With r²SCAN, we obtain for tetragonal AgPd6Rh [P4/mmm] a modulus of rigidity of 63.6 GPa, an E-modulus of 170 GPa, a Poisson's ratio of 0.34, a density ρ of 11.7 g/cc, a bulk modulus (K) of 176 GPa and a universal elastic anisotropy index of 0.69.
With r²SCAN, we obtain for Ag7Au3Ga [P3m1] a modulus of rigidity of 24.8 GPa, an E-modulus of 68.7 GPa, a Poisson's ratio of 0.39, a density ρ of 11.8 g/cc, a bulk modulus (K) of 102 GPa and a universal elastic anisotropy index of 1.3.
With r²SCAN, we obtain for tetragonal GaHf4Ge7 [I-4m2] a modulus of rigidity of 81.3 GPa, an E-modulus of 200 GPa, a Poisson's ratio of 0.23, a density ρ of 10.1 g/cc, a bulk modulus (K) of 120 GPa and a universal elastic anisotropy index of 0.22.
Calculations on LaMgPdGe2 [I-4m2] with r²SCAN yield a modulus of rigidity of 54.6 GPa, an E-modulus of 136 GPa, a Poisson's ratio of 0.25, a density ρ of 6.79 g/cc, a bulk modulus (K) of 90.5 GPa and a universal elastic anisotropy index of 0.13.
With r²SCAN, we obtain for cubic GaPtMo6 [Pm-3] a modulus of rigidity of 124 GPa, an E-modulus of 321 GPa, a Poisson's ratio of 0.30, a density ρ of 11.4 g/cc, a bulk modulus (K) of 264 GPa and a universal elastic anisotropy index of 0.45.
Calculations on MgPdBi [F-43m] with r²SCAN yield a modulus of rigidity of 27.4 GPa, an E-modulus of 73.7 GPa, a Poisson's ratio of 0.34, a density ρ of 8.36 g/cc, a bulk modulus (K) of 78.7 GPa and a universal elastic anisotropy index of 0.04.
Calculations on monoclinic Au4AgHf [C2/m] with r²SCAN yield a modulus of rigidity of 28.7 GPa, an E-modulus of 80.7 GPa, a Poisson's ratio of 0.40, a density ρ of 16.5 g/cc, a bulk modulus (K) of 131 GPa and a universal elastic anisotropy index of 14.
Calculations on monoclinic V8MgO20 [Pm] with r²SCAN+U+rVV10 yield a modulus of rigidity of 36.1 GPa, an E-modulus of 89.6 GPa, a Poisson's ratio of 0.24, a density ρ of 3.51 g/cc, a bulk modulus (K) of 47.5 GPa and a universal elastic anisotropy index of 1.4.
With r²SCAN, we obtain for Ca5Pt2 [C2/c] a modulus of rigidity of 18.4 GPa, an E-modulus of 47.5 GPa, a Poisson's ratio of 0.29, a density ρ of 4.82 g/cc, a bulk modulus (K) of 37.9 GPa and a universal elastic anisotropy index of 0.45.
With r²SCAN, we obtain for L1₂-ordered AgPd3 a modulus of rigidity of 48.7 GPa, an E-modulus of 133 GPa, a Poisson's ratio of 0.36, a density ρ of 11.5 g/cc, a bulk modulus (K) of 158 GPa and a universal elastic anisotropy index of 1.3.
With r²SCAN+rVV10, we obtain for rhombohedral C12H25Cl3CuN4 [R3] a modulus of rigidity of 9.9 GPa, an E-modulus of 25.7 GPa, a Poisson's ratio of 0.29, a density ρ of 1.72 g/cc, a bulk modulus (K) of 19.2 GPa and a universal elastic anisotropy index of 2.8.
Calculations on monoclinic ZnAg2 [C2/m] with r²SCAN yield a modulus of rigidity of 23.9 GPa, an E-modulus of 66.5 GPa, a Poisson's ratio of 0.39, a density ρ of 9.64 g/cc, a bulk modulus (K) of 103 GPa and a universal elastic anisotropy index of 5.1.
Calculations on Nb4CoNi [P4/mcc] with r²SCAN yield a modulus of rigidity of 60.2 GPa, an E-modulus of 165 GPa, a Poisson's ratio of 0.37, a density ρ of 8.73 g/cc, a bulk modulus (K) of 205 GPa and a universal elastic anisotropy index of 0.84.
Calculations on Np(PO4)F [P21/c] with r²SCAN yield a modulus of rigidity of 46.4 GPa, an E-modulus of 123 GPa, a Poisson's ratio of 0.33, a density ρ of 6.13 g/cc, a bulk modulus (K) of 112 GPa and a universal elastic anisotropy index of 3.9.
Calculations on orthorhombic Ga3NiTi2 [Pmm2] with r²SCAN yield a modulus of rigidity of 76.5 GPa, an E-modulus of 193 GPa, a Poisson's ratio of 0.26, a density ρ of 6.90 g/cc, a bulk modulus (K) of 135 GPa and a universal elastic anisotropy index of 0.07.
Calculations on hexagonal Y5Sb3 [P6_3/mcm] with r²SCAN+rVV10 yield a modulus of rigidity of 43.0 GPa, an E-modulus of 108 GPa, a Poisson's ratio of 0.25, a density ρ of 6.15 g/cc, a bulk modulus (K) of 71.3 GPa and a universal elastic anisotropy index of 0.09.
Calculations on PdGa5 [I4/mcm] with r²SCAN yield a modulus of rigidity of 43.9 GPa, an E-modulus of 113 GPa, a Poisson's ratio of 0.28, a density ρ of 7.36 g/cc, a bulk modulus (K) of 84.8 GPa and a universal elastic anisotropy index of 0.33.
With r²SCAN, we obtain for tetragonal Cu2CaSr2 [P4/mbm] a modulus of rigidity of 14.4 GPa, an E-modulus of 36.8 GPa, a Poisson's ratio of 0.28, a density ρ of 3.78 g/cc, a bulk modulus (K) of 27.6 GPa and a universal elastic anisotropy index of 0.48.
With r²SCAN, we obtain for orthorhombic Pt2MgCaP2 [Pmc2_1] a modulus of rigidity of 40.7 GPa, an E-modulus of 109 GPa, a Poisson's ratio of 0.34, a density ρ of 7.82 g/cc, a bulk modulus (K) of 98.8 GPa and a universal elastic anisotropy index of 7.3.
With r²SCAN, we obtain for cubic GaPdBa [P2_13] a modulus of rigidity of 9.5 GPa, an E-modulus of 26.9 GPa, a Poisson's ratio of 0.41, a density ρ of 6.36 g/cc, a bulk modulus (K) of 49.1 GPa and a universal elastic anisotropy index of 0.02.
With r²SCAN+rVV10, we obtain for C12H12Br2CdN4O6 [Fdd2] a modulus of rigidity of 5.3 GPa, an E-modulus of 14.1 GPa, a Poisson's ratio of 0.34, a density ρ of 2.25 g/cc, a bulk modulus (K) of 14.1 GPa and a universal elastic anisotropy index of 0.88.
With r²SCAN, we obtain for triclinic Ga2FeSeS3 [P1] a modulus of rigidity of 26.5 GPa, an E-modulus of 66.8 GPa, a Poisson's ratio of 0.26, a density ρ of 4.00 g/cc, a bulk modulus (K) of 46.1 GPa and a universal elastic anisotropy index of 1.1.
With r²SCAN, we obtain for Y2CoNi [Amm2] a modulus of rigidity of 27.5 GPa, an E-modulus of 72.6 GPa, a Poisson's ratio of 0.32, a density ρ of 5.93 g/cc, a bulk modulus (K) of 66.0 GPa and a universal elastic anisotropy index of 0.57.
Calculations on La3AlTiSe7 [P63] with r²SCAN+rVV10 yield a modulus of rigidity of 26.5 GPa, an E-modulus of 68.0 GPa, a Poisson's ratio of 0.28, a density ρ of 5.63 g/cc, a bulk modulus (K) of 51.9 GPa and a universal elastic anisotropy index of 0.32.